[WC] Cs4LiFeBr8 (#123), neutral Br vacancy defect (next to 1 Li), 28-atom simulation cell, with respect to the elemental phases (remark: doubtful: it includes the strain energy of another functional's geometry): ΔE_f = 0.45 eV
[PET-OMat-S+D3(BJ) (machine-learned potential)] ordered In0.5Ga0.5Se, neutral Se vacancy defect (next to 3 In) in a sheet, 36-atom simulation cell, biaxially strained in-plane by +2%, relative to the pure elements: ΔE_f = 1.83 eV